Computed values

## orthorhombic Ga₂Te₃ (space group Fddd, orthorhombic)
PBEsol results
density: 6.592 g/cm³
mean distance to the nearest neighbour: 2.757 Å
lattice constant a: 7.776 Å
lattice constant b: 11.34 Å
lattice constant c: 23.87 Å
mean distance from the Ga site to its 6 nearest neighbours: 2.831 Å
experiment: Ga2Te3 (α, F-43m): density = 5.57 g/cm³ (300 K)

## orthorhombic Ba₂Bi₂O₅ (space group Ima2, orthorhombic)
HSE06 results
calculated band gap: 2.47 eV

## tetragonal HfAgSi₂ (space group P4/nmm, tetragonal)
HISS results
remark: without LO-TO splitting
highest zone-center phonon frequency: 319 cm-1

## tetragonal YRu₂GeP (space group I4mm, tetragonal)
LDA results
calculated band gap: 0.00 eV

## rhombohedral PbZn₄SSe₄ (space group R3m, rhombohedral)
r2SCAN results
density of states within about 0.2 eV of the Fermi level: 0.079 states/eV per atom

## trigonal SrCa₂N₂ (space group P-3m1, trigonal)
PBEsol results
calculated smallest direct gap: 1.762 eV

## orthorhombic TiNbCo₂Cu (space group Ama2, orthorhombic)
LDA results
density of states within about 0.4 eV of the Fermi level: 0.856 states/eV per atom

## Li2HfBr6 (space group P-31m)
LDA+SOC results
remark: doubtful
mean electron effective mass: 2.94 m_e

## cubic Tl₂SnCl₆ (space group Fm-3m, cubic), -0.75% (001) biaxial strain
PBEsol results
mean electron effective mass: 0.41 m_e

## tetragonal CrV₂ZnN (space group P4/mmm, tetragonal)
PBEsol+DMFT results
largest lasting moment of a d shell in the paramagnet: 0.768 μB
largest instantaneous moment of a d shell: 2.167 μB
mass enhancement of the quasiparticles: 1.577

## tetragonal LiGa₃As₂Se₂ (space group P-4m2, tetragonal)
PBEsol results
remark: doubtful
static dielectric constant: 12.1

## monoclinic TiSnPtTe₆ (space group Cm, monoclinic)
LDA results
density of states within about 0.2 eV of the Fermi level: 0.394 states/eV per atom